| Formula | Symmetry | Case | observed | Functional | Remark | Result |
|---|---|---|---|---|---|---|
| Ti$_5$Cu$_3$ | Im$\bar{3}$m | - | - | GGA-PBEsol | - | bulk modulus 136 GPa |
| Ti$_2$TaSn | P4$_2$/mmc | neutral Ta antisite on the Sn site, 32 atoms per supercell, pure elements as reference | - | r²SCAN | - | defect formation energy 0.26 eV |
| IrCo$_4$Al$_5$ | Cmmm | neutral Al-site vacancy (next to 6 Al and 8 Co), 40 atoms per supercell | - | HSE | - | density of states within about 0.4 eV of the Fermi level 0.141 states/eV per atom |
| Cs$_2$WClBr$_5$ | I4mm | neutral W self-interstitial, 36 atoms per supercell | - | optPBE-vdW | - | density of states within about 0.4 eV of the Fermi level 0.755 states/eV per atom |
| Ni$_3$Ge$_2$ | R$\bar{3}$m | - | - | WC | - | theoretical band gap 0.00 eV |
| Ni$_{10}$HgAu | C2/m | - | - | GGA-PBEsol | - | bulk modulus 206 GPa |
| La$_2$Zn$_3$Al$_6$ | P$\bar{6}$2m | (10$\bar{1}$0)-oriented surface, film 6.7 angstroms in thickness | - | HSE | doubtful: it includes the strain energy of another functional's geometry | surface energy 1.26 J/m² |
| Ru$_2$Co$_3$NiAl$_6$ | Pmmm | - | - | r²SCAN | - | lattice constant a 2.923 Å; lattice constant b 5.770 Å; lattice constant c 8.593 Å |
| germanium phosphide (GeP) | P$\bar{3}$m1 | free-standing 2D crystal, 3L | - | DFT-LDA | - | work function 4.80 eV |
| TeSO$_4$ | Cc | neutral O-site vacancy (site 1 of 4), 24 atoms per supercell, pure elements as reference | - | GGA-PBEsol | - | defect formation energy 2.82 eV |
| Pd$_6$AuSn$_{12}$ | R$\bar{3}$ | neutral Sn-site vacancy (4-fold site), 38 atoms per supercell, pure elements as reference | - | HSE | doubtful: it includes the strain energy of another functional's geometry | defect formation energy 1.07 eV |
| zirconium vanadate (ZrV$_2$O$_7$) | Pa$\bar{3}$ | Ru atom occupying a vanadium lattice site, 1 in every 8 substituted | - | r²SCAN | - | lattice constant a 8.945 Å; mean distance from the doped site to its 4 nearest neighbours 1.787 Å; change in volume per atom 1.038 % |
| YSc$_5$C$_2$ | C2/m | - | - | r²SCAN | - | transverse speed of sound in a polycrystal 3.671 km/s; elastic Debye temperature 442.8 K |
| Ag5Cu | Amm2 | Li substituting for Cu, 1 in 6 | - | MACE-MPA-0 (machine-learned potential) | - | substitution energy -0.89 eV |
| Ba$_3$MgCd$_3$Au$_4$ | Cm | - | - | r²SCAN | - | density of states within about 0.4 eV of the Fermi level 0.503 states/eV per atom; energy of mixing from Ba3Mg4Au4 and Ba3Cd4Au4 in the Immm structure -6.001 meV/atom |
| hexagonal mercuric oxide | - | - | HgO (Pnma): band gap 2.19 eV (photoconductivity) | r²SCAN | - | theoretical widest gap near the Fermi level 1.580 eV; theoretical gap between filled and empty levels 1.580 eV |